The (010) surface of monoclinic CGe2Si5 in Cm, no. 8 (7.3 Å thin film) was studied in HSEsol (remark: doubtful: it includes the strain energy of another functional's geometry), where its γ_surf equals 1.10 J/m^2.
Within GGA-PBEsol, the (001) surface of SrHN in Pnma (11.1 Å film) is found to have a γ_surf of 0.41 J/m^2.
The (010) surface of SrMgAgAl2 in Imm2 (9.0 Å film) was studied in BEEF-vdW (remark: doubtful: it includes the strain energy of another functional's geometry), where its γ_surf equals 0.88 J/m^2.
The (100) surface of tetragonal Ni6PdPt2 in P42/mnm, no. 136 (3.8 Å thin film) was studied in PBEsol+SOC, where its γ_surf equals 2.54 J/m^2.
The (001) surface of Hf2V2C3 in C2/m (14.9 Å film) was studied in SevenNet-l3i5 (machine-learned potential), where its γ_surf equals 2.25 J/m^2.
Within SevenNet-0 (machine-learned potential), the (11-20) surface of rhombohedral CHf2Sn in R3m, no. 160 (8.2 Å thin film) is found to have a γ_surf of 1.73 J/m^2.
Within r²SCAN, the (101) surface of tetragonal Ge2Ru3V in P4/mmm, no. 123 (8.5 Å thin film) is found to have a γ_surf of 2.16 J/m^2.
The (100) surface of tetragonal Au2MgSc2 in P4/mbm, no. 127 (7.6 Å thin film) was studied in MS-B86bl (remark: doubtful: it includes the strain energy of another functional's geometry), where its γ_surf equals 1.49 J/m^2.
Within EAM (force field), the (11-20) surface of Ni3Fe in R-3m (4.9 Å film) is found to have a γ_surf of 1.97 J/m^2.
Within BEEF-vdW, the (001) surface of orthorhombic CuHfPt2 in Pmmn, no. 59 (9.6 Å thin film) (remark: doubtful: it includes the strain energy of another functional's geometry) is found to have a γ_surf of 1.40 J/m^2.
The (010) surface of monoclinic Al2CuISe3 in Cm, no. 8 (3.9 Å thin film) was studied in PET-OMat-S+D3(BJ) (machine-learned potential), where its γ_surf equals 0.50 J/m^2.
The (110) surface of tetragonal Ca2Mg3Y in P4/mmm, no. 123 (8.1 Å thin film) was studied in HSE (remark: doubtful: it includes the strain energy of another functional's geometry), where its γ_surf equals 0.73 J/m^2.